Simulation summary

orthorhombic MgNiGa<sub>2</sub> (Cmcm) | r2SCAN+rVV10 | density 6.13 g/cm³ | energy above competing phases -2 meV/atom | cohesive energy 3.53 eV/atom | states at Fermi level 0.34 per eV per atom
monoclinic Cu<sub>16</sub>CdBe<sub>7</sub>SnSi<sub>7</sub>Te<sub>32</sub> (Cm) | HSEsol | density 5.79 g/cm³ | energy above competing phases 28 meV/atom
rhombohedral KNdTe<sub>2</sub> (R-3m) | r²SCAN | density 4.82 g/cm³ | energy above competing phases -145 meV/atom
Re6OsCN2 (P-6m2) | r²SCAN | density 19.11 g/cm³ | cohesive energy 7.11 eV/atom | states at Fermi level 0.32 per eV per atom
monoclinic OsTe<sub>16</sub>S<sub>7</sub>O<sub>56</sub> (Pm) | r2SCAN+rVV10 | density 4.85 g/cm³ | energy above competing phases 22 meV/atom | cohesive energy 4.07 eV/atom
cubic LaPaO<sub>4</sub> (Fd-3m) | r²SCAN | density 8.50 g/cm³ | energy above competing phases 22 meV/atom | cohesive energy 7.58 eV/atom
cubic Sr<sub>2</sub>Bi<sub>2</sub>O<sub>7</sub> (Fd-3m) | r²SCAN | density 6.98 g/cm³ | energy above competing phases 35 meV/atom | cohesive energy 4.39 eV/atom | states at Fermi level 0.16 per eV per atom
BaPd (Cmcm) | r²SCAN | density 6.61 g/cm³ | cohesive energy 3.65 eV/atom | states at Fermi level 0.139 per eV per atom